crystal	space group	case	method	remark	ionization potential (IP) [eV]
In2AlAs3	C2	(100) surface, 6.3 Å film	BLYP	-	4.75
KPdH (100) surface	Cmcm	thickness t = 8.2 Å	r²SCAN+SOC	-	3.22
NiGaO3	-	(001) thin film, t_film ≈ 9 Å, surface ∥ parent {0001}_hex, Al replacing the outermost Ga	DFT (r2SCAN)	-	5.98
Bi2Sb4Se4Te5	Cm	two-dimensional (2D) nanosheet, 2-layer-thick film	PBEsol+D3(BJ)	doubtful	4.83